First-principles data

| formula | space group | system | functional | energy relative to the Pmm2 ordering with 25% unlike pairs [meV atom⁻¹] |
|---|---|---|---|---|
| ordered Ta0.5Nb0.5P | Pmm2 | Pmm2-ordered, unlike-pair fraction 38% | PET-OMAD-S (machine-learned potential) | -0.734 |